Computed values

Task: estimate the PBE+D3(BJ) result for ReSSe [P-3m1].
Answer: elastic modulus C33 73.93 GPa, elastic modulus C44 18.35 GPa and isotropic Poisson ratio (VRH) 0.266